- In3GaSe2S2 (space group P3m1), neutral In vacancy (site 2 of 6), 48-atom cell: rVV10 (remark: doubtful: the moment doesn't fit the electron count, so bands are partly filled on this k-mesh) net spin moment of the cell 0.778 μB, largest spin moment on one atom 0.163 μB
- ZnGa2SnN4 (space group Pmm2), V substituting for Sn, 1 in 4: r2SCAN+rVV10 net spin moment of the cell 1 μB, largest spin moment on one atom 0.824 μB
- monoclinic CuWO4 (space group No. 14), Ta dopant on a W site, 1 out of 4: r²SCAN (remark: not the ground state) net spin moment of the cell 4.989 μB, largest spin moment on one atom 0.936 μB
- orthorhombic Na2UTeO7 (space group No. 40), Pb dopant on a Na site (8-fold site), 1 out of 8: TASK net spin moment of the cell 0.975 μB, largest spin moment on one atom 0.370 μB
- rhombohedral Ga3Al5P7As (space group No. 160), neutral Ga self-interstitial, periodic cell with 48 atoms: HSE06 (remark: doubtful) net spin moment of the cell 0.999 μB
- rhombohedral In4Ga3P2As5 (space group No. 160), neutral missing As atom (site 1 of 5), periodic cell with 42 atoms: HSE06 (remark: doubtful) net spin moment of the cell 0.500 μB, largest spin moment on one atom 0.075 μB
- stannite Cu2HgSiTe4, Sn dopant on a Hg site, 1 out of 4: PBEsol (remark: doubtful) net spin moment of the cell 0.327 μB, largest spin moment on one atom 0.045 μB
- orthorhombic CaAs2 (space group No. 62), Ge dopant on an As site (7-fold site), 1 out of 16: r2SCAN+rVV10 (remark: doubtful) net spin moment of the cell 0.481 μB, largest spin moment on one atom 0.073 μB
- CrTiZrN3 (space group I4mm), neutral N vacancy (next to 4 Cr, 1 Ti and 1 Zr), 30-atom cell: HSE06 (remark: doubtful) net spin moment of the cell 13.1 μB, largest spin moment on one atom 3.207 μB
- hexagonal BaNiO3 (space group No. 186), Re dopant on a Ni site, 1 out of 6: HSE06 net spin moment of the cell 3 μB, largest spin moment on one atom 1.534 μB
- chalcopyrite MgGeAs2, Ta dopant on a Ge site, 1 out of 8: PBEsol net spin moment of the cell 0.973 μB, largest spin moment on one atom 0.369 μB
- β-GaTe, Mn dopant on a Ga site, 1 out of 16: r2SCAN+D3(BJ) (remark: doubtful: the moment doesn't fit the electron count, so bands are partly filled on this k-mesh) net spin moment of the cell 4.129 μB, largest spin moment on one atom 4.188 μB